At the PET-OMat-S (machine-learned potential) level, tetragonal NbPO5 (space group P4/nmm, tetragonal) ((001) in-plane biaxial strain of -2%) shows a strain-induced change in total energy of 8.942 meV atom⁻¹ and a ⟨σ∥⟩ (tension positive) of -5.578 GPa. According to EAM (force field), trigonal FeCoPd (space group P3m1, trigonal) (uniaxially strained by +1% along [0001]) has a strain-induced change in total energy of 0.850 meV atom⁻¹ and a stress along the uniaxial loading direction (positive for tension) of 2.153 GPa.